1. Y$_2$Pd$_2$Cu$_3$ (C2/m): SG4 computed band gap 0.00 eV
2. Ba$_2$Cu$_3$Se$_2$O$_2$(100) surface (I4/mmm), 8.0 Å film: vdW-DF2 (remark: doubtful: it includes the strain energy of another functional's geometry) surface energy 0.55 J/m²
3. TiVInC (P6$_3$mc), neutral vacancy on the C sublattice ($\mathrm{v_{C}}$), 32-atom cell, from the pure elements: GGA-PBEsol defect formation energy 3.43 eV
4. BaAu$_2$SiS$_2$Se$_2$ (P2$_1$2$_1$2): r²SCAN computed band gap 1.27 eV